Computed values

At the rev-vdW-DF2//r²SCAN+rVV10 level, the reaction Hf(MeCp)2Me(OMe) → C14H19HfO* + H* (by C-H scission; Hf(MeCp)2Me(OMe) = methoxo(methyl)bis(methylcyclopentadienyl)hafnium) at a full inhibitor layer of acetic acid (bound by AcOH → C2H3O2* + ½ H2; 7.4 per nm²) on clean W(110) surface (lateral cell area: 1.48 nm²) (remark: not checked against measurements; from a constrained structure, not a true saddle; the inhibitors move aside, over an unknown barrier) shows a transition-state energy (relative to the separated reactants) of 4.49 eV and a shift of the transition-state energy by the inhibitor (inhibited less uninhibited surface, each at its best site) of 6.88 eV. According to rev-vdW-DF2//r²SCAN+rVV10, the reaction O-H* + MoCl5 → O-MoCl4* + HCl at a full inhibitor layer of butylphosphonic acid (bound by BuPO3H2 + OH* → PC4H10O3* + H2O; 4.5 per nm²), less one molecule per cell, on hydroxylated m-ZrO2(-111) surface (4.5 bridging OH/nm²) (lateral cell area: 1.33 nm²) (remark: not checked against measurements; an unconfirmed saddle; the reference layer relaxed to a lower form) has a transition-state energy (relative to the separated reactants) of 1.06 eV, an activation barrier (from the adsorbed state) of 1.68 eV and a shift of the transition-state energy by the inhibitor (inhibited less uninhibited surface, each at its best site) of 2.76 eV.